A neutral Zn vacancy in ZrZn3 in P63/mmc (24-atom cell) was studied in LDA, where its density of electronic states g(E) within roughly 0.4 eV on either side of the Fermi level equals 0.453 states/eV per atom.

the Al3PdTa2 (10-10) surface in P63/mmc, No. 194 (t_film = 13.4 Å) was studied in HISS, where its work function Φ equals 4.32 eV.

Cd3OS2 in Cc, No. 9 was studied in PBEsol, where its alloy formation enthalpy from the P63mc parent compounds CdO and CdS equals 26.89 meV per atom.

The (010) surface of TiMo2NbC4 in C2/m (6.1 Å film) was studied in PBEsol, where its work function Φ equals 4.19 eV.

N4YZr4 in I4/m, No. 87 was studied in PBEsol, where its lowest optical phonon frequency at Γ (imaginary shown as negative) equals 173.6 1/cm.

the Ca2Pd2Sr (100) surface in P4/mbm, No. 127 (t_film = 15.8 Å) was studied in r²SCAN+SOC, where its work function Φ equals 2.91 eV.

Within r²SCAN+SOC, a neutral La monovacancy (next to 4 S, 1 Se and 4 Te) in a sheet of La2SSeTe4 (32-atom simulation cell) is found to have a density of electronic states g(E) within roughly 0.4 eV on either side of the Fermi level of 0.344 states/eV per atom.

GeZr2 in I4/mmm, No. 139 was studied in r2SCAN, where its unit-cell edge length a equals 3.938 angstrom, its length of lattice vector c equals 15.47 angstrom, its crystallographic density D_x equals 7.060 g/cm^3, its mean nearest-neighbour (NN) spacing equals 2.795 angstrom and its smallest interatomic separation equals 2.785 angstrom.